Calculated properties

Pb4Ta2TeSe3 (R3m) by r2SCAN+rVV10 -> highest plasma frequency of any direction 5.30 eV, mean plasma frequency within the layers 5.30 eV
NbTe4 (P4/mcc) by r2SCAN+rVV10 -> highest plasma frequency of any direction 3.08 eV, difference between the highest and the lowest plasma frequency 1.18 eV
IrNi3Tl2Te6 (P-3m1) by r2SCAN+rVV10 -> highest plasma frequency of any direction 2.68 eV, difference between the highest and the lowest plasma frequency 0.46 eV
In3Hf2C (P-3m1) by r2SCAN+rVV10 -> highest plasma frequency of any direction 6.69 eV, difference between the highest and the lowest plasma frequency 4.63 eV